Crystal & System & Functional & Remark & NQCC C_Q for ¹⁷O [MHz] \\
\hline
a-InGaZnO4 & O atom (bonded to 1 In, 1 Ga and 2 Zn; 3.84 Å from the defect) at interstitial H (charge -1; as a hydroxyl; nearest metals Zn at 2.3 Å, Ga at 2.5 Å, Zn at 2.8 Å, Ga at 2.9 Å and Ga at 3.2 Å) & HSE06 on r2SCAN geometries & such values missed their lab check; a learned potential made the glass; it may ionize in a larger cell; metals trap two of the electrons, and in HSE06 such forms are almost never as stable as charge +1; includes a lasting rearrangement of the glass & -1.92 \\